Computed values

Y3InO (Ama2), (010) surface plane, top layer In, then 3 Y
functional: r²SCAN+rVV10
outer atoms move out from slab middle (In): -0.40 Å

LiSbF4 (P213), (100) surface plane, top layer F, then F, Sb and Li
functional: r2SCAN
outer atoms move out from slab middle (F): 0.16 Å

YCu2Sn2 (P4/nmm), (100) surface plane, top layer YCu2Sn2, then YCu2Sn2
functional: r2SCAN
outer atoms move out from slab middle (Y): -0.34 Å
outer atoms move out from slab middle (Cu): -0.11 Å
outer atoms move out from slab middle (Sn): 0.28 Å

TiGe (Pnma), (100) surface plane, top layer Ti, then Ge
functional: r2SCAN
outer atoms move out from slab middle (Ti): -0.45 Å